Relaxed structures from a DFT study of interstitial B at the Si core of the Frank partial of vacancy type in SiC (P63mc)

They can include metastable forms and reference structures, such as a clean host or a free molecule. Learned potentials proposed many of the starting structures, and made any amorphous part.

The defect in the perfect supercell (BC384Si384, charge -1), relaxed in r2SCAN:
769
Lattice="15.992 -20.1532 0 15.992 20.1532 0 0 0 12.3107" pbc="T T T"
C 10.662 -13.226 0
C 8.885 -10.701 0
C 14.217 -10.7 -0.001
C 19.547 -10.699 -0.001
Si 10.662 -10.078 0
Si 21.324 -10.076 0
C 10.662 -8.189 0
C 15.992 -8.188 0
C 21.322 -8.188 0.001
Si 7.109 -7.558 0
Si 12.439 -7.559 0
Si 17.769 -7.557 0
Si 23.1 -7.557 0.001
C 7.112 -5.663 -0.001
C 12.439 -5.664 0
C 17.766 -5.663 0.001
C 23.096 -5.664 0.003
Si 5.334 -5.039 -0.001
Si 10.663 -5.04 0
Si 15.991 -5.039 0.001
Si 21.322 -5.037 0.002
C 10.663 -3.151 -0.001
C 15.988 -3.151 0.001
C 21.312 -3.149 0.001
Si 14.213 -2.52 0
Si 19.538 -2.519 0.001
Si 24.859 -2.525 0.002
C 14.21 -0.625 0
C 19.524 -0.624 0
Si 10.664 -0.001 -0.001
Si 15.986 -0.001 0.001
Si 21.299 -0.002 -0.001
C 10.665 1.888 -0.001
C 15.988 1.888 0.001
C 21.311 1.889 0.001
C 26.638 1.892 0.009
Si 12.44 2.519 0
Si 17.765 2.52 0.002
Si 23.09 2.519 0.002
C 12.44 4.413 0
C 17.767 4.414 0.001
C 23.095 4.416 0.002
Si 10.665 5.038 0
Si 15.992 5.038 0.001
Si 21.32 5.039 0.002
Si 26.653 5.037 0.002
C 10.663 6.925 0
C 15.992 6.926 0.001
C 21.322 6.928 0.001
Si 8.887 7.557 0
Si 14.216 7.557 0
Si 19.545 7.559 0.001
Si 24.877 7.557 0.001
C 8.885 9.449 0
C 14.217 9.449 0
C 19.546 9.453 0
Si 10.662 10.075 0.001
Si 21.323 10.077 0
C 10.66 11.958 0
C 21.325 11.965 0
Si 12.44 12.592 0.003
Si 17.769 12.598 0
C 12.439 14.478 0.009
Si 15.992 15.126 0.004
C 15.985 17.009 0.003
Si 14.163 17.681 0.041
B 28.157 -0.882 0.974
Si 29.639 0.108 1.443
Si 15.153 -17.591 1.529
C 15.13 -15.708 1.533
Si 13.334 -15.118 1.535
Si 18.67 -15.108 1.536
C 13.33 -13.226 1.537
C 18.663 -13.221 1.538
Si 11.552 -12.597 1.539
Si 16.886 -12.591 1.537
C 11.551 -10.701 1.539
C 16.883 -10.697 1.538
C 22.211 -10.702 1.539
Si 7.996 -10.077 1.539
Si 13.328 -10.078 1.538
Si 18.66 -10.075 1.538
C 7.997 -8.189 1.539
C 13.327 -8.189 1.538
C 18.657 -8.187 1.539
C 23.985 -8.194 1.54
Si 9.774 -7.559 1.538
Si 15.104 -7.558 1.539
Si 20.435 -7.556 1.54
Si 25.763 -7.565 1.543
C 9.775 -5.664 1.538
C 15.102 -5.663 1.539
C 20.431 -5.662 1.541
C 25.759 -5.68 1.545
Si 7.999 -5.04 1.538
Si 13.327 -5.04 1.539
Si 18.656 -5.039 1.54
Si 23.99 -5.036 1.542
C 8.001 -3.151 1.538
C 13.325 -3.151 1.539
C 18.65 -3.15 1.541
C 2.676 -3.15 1.536
C 23.976 -3.146 1.545
Si 27.485 -2.616 1.465
Si 6.225 -2.52 1.537
Si 11.55 -2.52 1.538
Si 16.876 -2.52 1.54
Si 22.201 -2.519 1.544
C 0.933 -0.618 1.529
C 6.231 -0.624 1.536
C 11.55 -0.625 1.538
C 16.87 -0.625 1.54
C 22.168 -0.624 1.544
Si 2.696 0.002 1.535
Si 8.003 -0.001 1.537
Si 13.325 -0.001 1.539
Si 18.645 -0.001 1.541
C 2.688 1.895 1.534
C 8.004 1.888 1.537
C 13.327 1.888 1.539
C 18.65 1.888 1.541
C 23.973 1.888 1.543
C 29.379 1.958 1.531
Si 4.458 2.523 1.536
Si 9.778 2.519 1.538
Si 15.102 2.52 1.54
Si 20.428 2.519 1.542
Si 25.751 2.52 1.546
C 4.454 4.418 1.537
C 9.777 4.413 1.538
C 15.104 4.414 1.54
C 20.431 4.415 1.541
C 25.76 4.417 1.54
Si 8.001 5.038 1.538
Si 13.328 5.038 1.539
Si 18.656 5.038 1.54
Si 23.985 5.039 1.541
C 7.999 6.925 1.538
C 13.328 6.925 1.539
C 18.657 6.927 1.54
C 23.987 6.928 1.54
Si 6.222 7.558 1.538
Si 11.551 7.557 1.539
Si 16.881 7.558 1.54
Si 22.21 7.559 1.54
C 11.551 9.447 1.54
C 16.881 9.451 1.54
C 22.211 9.453 1.539
Si 7.996 10.075 1.539
Si 13.328 10.074 1.54
Si 18.657 10.078 1.539
C 13.33 11.956 1.542
C 18.659 11.964 1.539
Si 15.112 12.586 1.538
Si 20.435 12.597 1.539
C 15.123 14.464 1.538
C 20.439 14.49 1.538
Si 18.66 15.116 1.537
Si 16.885 17.634 1.529
C 29.34 -3.226 1.591
C 26.846 -0.813 1.591
Si 23.941 -0.009 1.552
Si 13.344 15.083 1.562
C 16.015 -18.257 3.071
Si 17.788 -17.629 3.074
C 17.781 -15.733 3.075
Si 16.005 -15.104 3.077
C 10.662 -13.226 3.078
C 15.999 -13.218 3.078
C 21.327 -13.226 3.077
Si 14.218 -12.596 3.076
Si 19.55 -12.593 3.077
C 8.885 -10.701 3.078
C 14.217 -10.7 3.077
C 19.547 -10.699 3.078
Si 10.662 -10.078 3.077
Si 15.994 -10.076 3.077
Si 21.324 -10.076 3.078
C 10.662 -8.189 3.077
C 15.992 -8.188 3.078
C 21.322 -8.189 3.079
Si 7.108 -7.557 3.077
Si 12.439 -7.559 3.077
Si 17.769 -7.557 3.078
Si 23.1 -7.557 3.079
C 7.111 -5.663 3.077
C 12.439 -5.664 3.077
C 17.766 -5.663 3.079
C 23.095 -5.664 3.081
Si 26.649 -5.057 3.091
Si 5.334 -5.039 3.077
Si 10.663 -5.04 3.077
Si 15.991 -5.039 3.078
Si 21.321 -5.038 3.081
C 5.339 -3.15 3.076
C 10.663 -3.151 3.077
C 15.988 -3.151 3.078
C 21.312 -3.15 3.083
C 26.644 -3.193 3.093
Si 3.56 -2.519 3.075
Si 8.887 -2.52 3.076
Si 14.213 -2.52 3.078
Si 19.538 -2.52 3.081
Si 24.877 -2.509 3.079
C 3.575 -0.623 3.077
C 8.89 -0.625 3.076
C 14.211 -0.625 3.078
C 19.523 -0.624 3.082
C 30.262 -0.626 3.068
Si 0.043 -0.001 3.075
Si 5.345 0 3.076
Si 10.664 -0.001 3.077
Si 15.986 -0.001 3.079
Si 21.298 -0.002 3.087
Si 26.489 0.024 3.134
C 5.343 1.89 3.076
C 10.665 1.888 3.077
C 15.988 1.888 3.079
C 21.311 1.889 3.083
C 26.642 1.904 3.084
Si 7.116 2.52 3.076
Si 12.44 2.519 3.078
Si 17.765 2.52 3.079
Si 23.09 2.519 3.084
Si 28.436 2.511 3.07
C 7.115 4.414 3.077
C 12.44 4.413 3.078
C 17.767 4.414 3.079
C 23.095 4.416 3.08
C 28.431 4.412 3.073
Si 5.338 5.04 3.077
Si 10.664 5.038 3.078
Si 15.992 5.038 3.079
Si 21.32 5.039 3.08
Si 26.653 5.036 3.078
C 10.663 6.925 3.078
C 15.993 6.926 3.079
C 21.321 6.928 3.079
Si 8.886 7.557 3.078
Si 14.216 7.557 3.079
Si 19.545 7.559 3.079
Si 24.877 7.557 3.078
C 8.884 9.448 3.078
C 14.217 9.449 3.08
C 19.546 9.453 3.078
Si 10.662 10.072 3.079
Si 15.993 10.075 3.08
Si 21.323 10.077 3.078
C 10.659 11.953 3.082
C 15.996 11.959 3.082
C 21.324 11.965 3.078
Si 12.437 12.586 3.083
Si 17.77 12.597 3.078
C 12.434 14.466 3.09
C 17.776 14.489 3.078
Si 15.995 15.116 3.073
C 16.009 17.004 3.078
Si 14.219 17.614 3.072
C 24.736 -0.616 3.152
Si 15.11 -17.636 4.606
C 15.108 -15.737 4.61
Si 13.328 -15.119 4.611
Si 18.665 -15.113 4.615
C 13.329 -13.227 4.614
C 18.662 -13.224 4.616
Si 11.551 -12.597 4.616
Si 16.885 -12.592 4.617
C 11.551 -10.701 4.616
C 16.883 -10.698 4.617
C 22.211 -10.702 4.617
Si 7.996 -10.077 4.617
Si 13.328 -10.078 4.616
Si 18.659 -10.075 4.616
C 7.997 -8.188 4.616
C 13.327 -8.189 4.616
C 18.657 -8.188 4.617
C 23.985 -8.194 4.618
Si 9.774 -7.558 4.616
Si 15.103 -7.558 4.616
Si 20.434 -7.557 4.617
Si 25.763 -7.563 4.622
C 9.775 -5.664 4.616
C 15.102 -5.663 4.617
C 20.43 -5.663 4.619
C 25.756 -5.679 4.628
Si 7.998 -5.04 4.616
Si 13.326 -5.04 4.616
Si 18.655 -5.039 4.618
Si 23.985 -5.038 4.622
C 8.001 -3.151 4.615
C 13.325 -3.151 4.616
C 18.649 -3.151 4.619
C 23.976 -3.154 4.622
C 2.676 -3.15 4.616
C 29.32 -3.144 4.624
Si 6.224 -2.52 4.615
Si 11.55 -2.52 4.615
Si 16.875 -2.52 4.618
Si 22.202 -2.52 4.625
Si 27.532 -2.53 4.6
C 0.915 -0.623 4.616
C 6.231 -0.625 4.614
C 11.551 -0.625 4.615
C 16.868 -0.625 4.618
C 22.153 -0.624 4.644
C 27.517 -0.625 4.59
Si 2.684 -0.001 4.615
Si 8.004 -0.001 4.615
Si 13.325 -0.001 4.616
Si 18.643 -0.001 4.621
Si 29.309 -0.005 4.577
C 2.68 1.89 4.614
C 8.004 1.888 4.615
C 13.326 1.888 4.616
C 18.649 1.889 4.619
C 23.97 1.898 4.631
C 29.322 1.886 4.606
Si 4.453 2.52 4.614
Si 9.778 2.519 4.616
Si 15.102 2.52 4.617
Si 20.426 2.521 4.621
Si 25.755 2.528 4.625
C 4.45 4.416 4.615
C 9.777 4.413 4.616
C 15.104 4.414 4.617
C 20.43 4.416 4.619
C 25.759 4.422 4.621
Si 8.001 5.038 4.616
Si 13.328 5.038 4.617
Si 18.655 5.039 4.618
Si 23.983 5.041 4.619
C 7.999 6.925 4.617
C 13.328 6.925 4.617
C 18.657 6.928 4.618
C 23.986 6.93 4.617
Si 6.222 7.558 4.616
Si 11.552 7.557 4.617
Si 16.88 7.559 4.618
Si 22.21 7.56 4.617
C 11.551 9.448 4.618
C 16.882 9.451 4.619
C 22.211 9.454 4.617
Si 7.996 10.075 4.617
Si 13.328 10.075 4.619
Si 18.657 10.078 4.617
C 13.329 11.959 4.622
C 18.66 11.965 4.618
Si 15.104 12.598 4.616
Si 20.435 12.597 4.617
C 15.105 14.492 4.616
C 20.439 14.491 4.617
Si 13.324 15.118 4.615
Si 18.66 15.116 4.615
Si 16.888 17.634 4.613
Si 23.915 0.004 4.661
C 15.997 -18.264 6.148
C 30.202 -0.621 6.132
Si 0.002 -0.002 6.142
Si 28.43 2.514 6.148
Si 17.775 -17.635 6.15
C 17.774 -15.738 6.152
Si 15.995 -15.117 6.151
C 10.663 -13.225 6.155
C 15.995 -13.226 6.153
C 21.327 -13.226 6.154
Si 14.217 -12.597 6.153
Si 19.55 -12.594 6.154
C 8.885 -10.7 6.155
C 14.216 -10.702 6.154
C 19.547 -10.7 6.155
Si 10.662 -10.078 6.155
Si 15.993 -10.077 6.155
Si 21.324 -10.076 6.155
C 10.662 -8.189 6.155
C 15.991 -8.188 6.155
C 21.321 -8.19 6.156
Si 7.109 -7.557 6.155
Si 12.439 -7.559 6.155
Si 17.768 -7.557 6.155
Si 23.099 -7.557 6.157
C 7.111 -5.663 6.155
C 12.439 -5.664 6.155
C 17.765 -5.664 6.156
C 23.093 -5.666 6.16
Si 5.333 -5.038 6.155
Si 10.663 -5.04 6.155
Si 15.99 -5.04 6.155
Si 21.319 -5.04 6.159
Si 26.649 -5.036 6.157
C 5.338 -3.15 6.154
C 10.664 -3.152 6.154
C 15.986 -3.151 6.156
C 21.31 -3.153 6.161
C 26.649 -3.147 6.158
Si 3.56 -2.519 6.154
Si 8.889 -2.52 6.154
Si 14.212 -2.52 6.155
Si 19.536 -2.52 6.16
Si 24.869 -2.523 6.157
C 3.571 -0.624 6.152
C 8.893 -0.625 6.152
C 14.209 -0.625 6.155
C 19.518 -0.624 6.165
C 24.859 -0.623 6.165
Si 5.343 -0.001 6.152
Si 10.665 -0.001 6.154
Si 15.982 -0.001 6.156
Si 21.29 0 6.171
Si 26.644 -0.006 6.152
C 5.341 1.889 6.153
C 10.666 1.887 6.154
C 15.987 1.888 6.156
C 21.309 1.892 6.162
C 26.649 1.888 6.156
Si 7.115 2.519 6.154
Si 12.44 2.519 6.155
Si 17.763 2.521 6.157
Si 23.087 2.527 6.163
C 7.114 4.414 6.154
C 12.441 4.413 6.156
C 17.766 4.416 6.157
C 23.093 4.421 6.16
C 28.431 4.413 6.151
Si 5.337 5.039 6.154
Si 10.665 5.038 6.155
Si 15.991 5.039 6.156
Si 21.318 5.042 6.158
Si 26.653 5.039 6.156
C 10.664 6.925 6.155
C 15.992 6.927 6.156
C 21.321 6.93 6.156
Si 8.887 7.558 6.155
Si 14.216 7.559 6.157
Si 19.544 7.56 6.156
Si 24.877 7.558 6.155
C 8.886 9.451 6.156
C 14.217 9.451 6.158
C 19.546 9.454 6.156
Si 10.664 10.076 6.157
Si 15.992 10.079 6.156
Si 21.323 10.078 6.156
C 10.663 11.961 6.159
C 15.993 11.966 6.157
C 21.325 11.966 6.156
Si 12.439 12.599 6.158
Si 17.769 12.599 6.156
C 12.438 14.493 6.16
C 17.771 14.493 6.155
Si 15.991 15.119 6.155
C 15.995 17.007 6.154
Si 14.211 17.636 6.156
Si 15.107 -17.636 7.689
C 15.107 -15.739 7.691
Si 13.328 -15.118 7.691
Si 18.662 -15.115 7.691
C 13.329 -13.227 7.692
C 18.661 -13.226 7.692
Si 11.551 -12.596 7.694
Si 16.883 -12.595 7.692
C 11.551 -10.701 7.694
C 16.882 -10.701 7.693
C 22.213 -10.701 7.694
Si 7.997 -10.077 7.694
Si 13.328 -10.078 7.693
Si 18.658 -10.076 7.693
C 7.998 -8.189 7.694
C 13.327 -8.189 7.694
C 18.655 -8.189 7.694
C 23.988 -8.19 7.695
Si 9.774 -7.558 7.694
Si 15.103 -7.558 7.694
Si 20.433 -7.558 7.695
Si 25.766 -7.555 7.696
C 9.776 -5.664 7.694
C 15.102 -5.663 7.694
C 20.427 -5.665 7.695
C 25.763 -5.662 7.698
Si 7.999 -5.04 7.693
Si 13.326 -5.04 7.694
Si 18.653 -5.04 7.695
Si 23.985 -5.038 7.697
C 8.002 -3.152 7.693
C 13.325 -3.151 7.694
C 18.645 -3.152 7.695
C 23.979 -3.15 7.698
C 2.67 -3.148 7.693
C 29.318 -3.145 7.701
Si 6.227 -2.52 7.692
Si 11.55 -2.52 7.693
Si 16.872 -2.52 7.695
Si 22.203 -2.521 7.697
Si 27.535 -2.521 7.702
C 0.897 -0.622 7.68
C 6.238 -0.625 7.686
C 11.55 -0.625 7.693
C 16.862 -0.625 7.695
C 22.194 -0.623 7.699
C 27.538 -0.622 7.696
Si 2.676 -0.001 7.685
Si 8.007 -0.001 7.69
Si 13.324 -0.001 7.694
Si 18.634 0 7.697
Si 23.978 -0.001 7.699
Si 29.321 -0.003 7.682
C 2.675 1.889 7.688
C 8.006 1.888 7.691
C 13.326 1.888 7.694
C 18.646 1.89 7.696
C 23.979 1.892 7.697
C 29.32 1.889 7.689
Si 4.451 2.519 7.69
Si 9.779 2.52 7.693
Si 15.101 2.52 7.695
Si 20.422 2.524 7.697
Si 25.761 2.52 7.695
C 4.449 4.415 7.692
C 9.778 4.414 7.693
C 15.103 4.414 7.695
C 20.428 4.419 7.696
C 25.762 4.417 7.694
Si 8.002 5.039 7.692
Si 13.328 5.038 7.695
Si 18.653 5.041 7.696
Si 23.985 5.042 7.695
C 8 6.926 7.693
C 13.328 6.925 7.695
C 18.656 6.929 7.695
C 23.988 6.93 7.695
Si 6.223 7.559 7.693
Si 11.552 7.557 7.694
Si 16.88 7.56 7.695
Si 22.211 7.56 7.695
C 11.552 9.449 7.694
C 16.881 9.454 7.695
C 22.212 9.454 7.695
Si 7.999 10.077 7.694
Si 13.328 10.079 7.696
Si 18.657 10.079 7.695
C 13.327 11.967 7.697
C 18.659 11.967 7.695
Si 15.104 12.601 7.696
Si 20.435 12.598 7.694
C 15.104 14.495 7.696
C 20.437 14.492 7.694
Si 13.324 15.121 7.7
Si 18.658 15.117 7.694
Si 16.881 17.636 7.694
C 16.002 -18.263 9.227
Si 17.78 -17.633 9.228
C 17.776 -15.736 9.23
Si 15.997 -15.115 9.229
C 10.662 -13.226 9.233
C 15.996 -13.225 9.23
C 21.327 -13.225 9.23
Si 14.217 -12.597 9.231
Si 19.55 -12.593 9.23
C 8.885 -10.7 9.233
C 14.216 -10.701 9.232
C 19.547 -10.699 9.231
Si 10.662 -10.078 9.233
Si 15.993 -10.077 9.231
Si 21.324 -10.076 9.232
C 10.662 -8.189 9.233
C 15.991 -8.188 9.232
C 21.321 -8.19 9.233
Si 7.109 -7.558 9.233
Si 12.439 -7.559 9.233
Si 17.768 -7.557 9.233
Si 23.098 -7.558 9.233
C 7.112 -5.663 9.232
C 12.439 -5.664 9.233
C 17.765 -5.664 9.234
C 23.091 -5.666 9.233
Si 5.334 -5.039 9.232
Si 10.663 -5.04 9.233
Si 15.99 -5.04 9.234
Si 21.318 -5.04 9.233
Si 26.651 -5.03 9.239
C 5.34 -3.151 9.23
C 10.664 -3.152 9.232
C 15.986 -3.151 9.234
C 21.306 -3.153 9.231
C 26.653 -3.14 9.245
Si 3.562 -2.519 9.23
Si 8.889 -2.52 9.232
Si 14.212 -2.52 9.233
Si 19.534 -2.52 9.232
Si 24.873 -2.521 9.24
C 3.589 -0.624 9.211
C 8.892 -0.625 9.23
C 14.208 -0.625 9.234
C 19.519 -0.624 9.229
C 24.863 -0.62 9.236
C 30.215 -0.621 9.217
Si 0.017 -0.002 9.223
Si 5.353 0 9.221
Si 10.665 -0.001 9.232
Si 15.982 -0.001 9.235
Si 21.291 0.001 9.225
Si 26.648 0.005 9.237
C 5.346 1.89 9.226
C 10.665 1.888 9.232
C 15.987 1.888 9.234
C 21.309 1.892 9.232
C 26.65 1.895 9.235
Si 7.118 2.521 9.229
Si 12.44 2.519 9.233
Si 17.763 2.521 9.235
Si 23.088 2.527 9.231
Si 28.433 2.518 9.231
C 7.115 4.415 9.23
C 12.441 4.413 9.233
C 17.766 4.416 9.235
C 23.093 4.421 9.232
C 28.432 4.415 9.23
Si 5.339 5.04 9.229
Si 10.665 5.038 9.232
Si 15.991 5.039 9.234
Si 21.318 5.041 9.234
Si 26.654 5.037 9.232
C 10.664 6.925 9.233
C 15.992 6.927 9.233
C 21.321 6.93 9.234
Si 8.887 7.558 9.232
Si 14.216 7.559 9.233
Si 19.545 7.56 9.234
Si 24.877 7.558 9.234
C 8.886 9.45 9.233
C 14.216 9.452 9.234
C 19.546 9.454 9.233
Si 10.664 10.075 9.232
Si 15.992 10.079 9.234
Si 21.323 10.078 9.233
C 10.663 11.958 9.231
C 15.993 11.967 9.234
C 21.325 11.965 9.233
Si 12.438 12.601 9.238
Si 17.769 12.6 9.234
C 12.438 14.495 9.242
C 17.771 14.493 9.233
Si 15.99 15.121 9.238
C 15.995 17.009 9.236
Si 14.211 17.637 9.246
C 0.973 -0.621 10.723
Si 2.716 0.002 10.745
Si 23.918 0.005 10.739
Si 15.12 -17.63 10.77
C 15.111 -15.732 10.77
Si 13.329 -15.117 10.771
Si 18.669 -15.109 10.766
C 13.329 -13.226 10.771
C 18.663 -13.221 10.768
Si 11.551 -12.597 10.772
Si 16.886 -12.591 10.767
C 11.551 -10.701 10.772
C 16.883 -10.697 10.769
C 22.211 -10.703 10.771
Si 7.997 -10.077 10.772
Si 13.328 -10.078 10.771
Si 18.66 -10.075 10.77
C 7.998 -8.189 10.772
C 13.327 -8.189 10.771
C 18.657 -8.188 10.772
C 23.984 -8.196 10.772
Si 9.774 -7.558 10.772
Si 15.103 -7.558 10.772
Si 20.434 -7.556 10.772
Si 25.761 -7.568 10.767
C 9.775 -5.664 10.771
C 15.102 -5.663 10.772
C 20.43 -5.663 10.773
C 25.752 -5.689 10.759
Si 7.999 -5.04 10.771
Si 13.326 -5.04 10.772
Si 18.655 -5.039 10.773
Si 23.983 -5.04 10.771
C 2.676 -3.151 10.77
C 8.002 -3.151 10.77
C 13.325 -3.151 10.772
C 18.649 -3.151 10.773
C 23.966 -3.154 10.766
C 29.318 -3.139 10.789
Si 6.225 -2.519 10.769
Si 11.55 -2.52 10.771
Si 16.875 -2.52 10.773
Si 22.196 -2.521 10.767
Si 27.544 -2.514 10.825
C 6.232 -0.624 10.766
C 11.55 -0.625 10.771
C 16.869 -0.625 10.772
C 22.157 -0.625 10.755
C 27.536 -0.613 10.803
Si 8.004 -0.001 10.769
Si 13.324 -0.001 10.772
Si 18.643 -0.001 10.772
Si 29.355 0.004 10.775
C 2.692 1.894 10.761
C 8.005 1.889 10.769
C 13.326 1.888 10.772
C 18.649 1.889 10.773
C 23.971 1.897 10.766
C 29.329 1.894 10.769
Si 4.46 2.524 10.765
Si 9.778 2.52 10.771
Si 15.102 2.52 10.773
Si 20.427 2.521 10.773
Si 25.754 2.525 10.77
C 4.455 4.418 10.768
C 9.778 4.414 10.771
C 15.103 4.414 10.773
C 20.43 4.416 10.773
C 25.761 4.418 10.772
Si 8.002 5.039 10.77
Si 13.328 5.038 10.772
Si 18.655 5.039 10.773
Si 23.984 5.039 10.773
C 7.999 6.926 10.771
C 13.328 6.925 10.772
C 18.657 6.927 10.773
C 23.987 6.928 10.773
Si 6.222 7.558 10.77
Si 11.552 7.558 10.772
Si 16.881 7.558 10.772
Si 22.21 7.559 10.773
C 11.551 9.449 10.772
C 16.882 9.45 10.771
C 22.212 9.453 10.772
Si 7.996 10.074 10.772
Si 13.328 10.077 10.773
Si 18.657 10.078 10.772
C 13.329 11.961 10.773
C 18.66 11.965 10.771
Si 15.104 12.6 10.775
Si 20.435 12.597 10.771
C 15.105 14.493 10.776
C 20.44 14.49 10.771
Si 13.325 15.126 10.787
Si 18.661 15.116 10.773
Si 16.886 17.636 10.778
C 30.423 -0.588 12.202
C 16.04 -18.238 12.299
Si 17.802 -17.616 12.301
C 17.789 -15.724 12.305
Si 16.009 -15.102 12.303
C 16 -13.216 12.305
C 21.327 -13.225 12.309
Si 14.219 -12.595 12.309
Si 19.55 -12.592 12.308
Si 15.994 -10.076 12.309
Si 26.636 -5.075 12.298
C 5.34 -3.151 12.308
C 26.593 -3.231 12.265
Si 3.562 -2.519 12.307
Si 8.888 -2.52 12.309
C 3.579 -0.622 12.302
C 8.89 -0.625 12.309
C 24.737 -0.626 12.259
Si 0.133 0.021 12.254
Si 5.347 0 12.306
Si 26.474 0.022 12.267
C 5.345 1.891 12.306
Si 7.117 2.521 12.308
Si 28.436 2.511 12.309
C 7.115 4.415 12.309
C 28.429 4.413 12.308
Si 5.339 5.04 12.308
Si 15.993 10.074 12.309
C 15.996 11.957 12.308
C 17.774 14.49 12.309
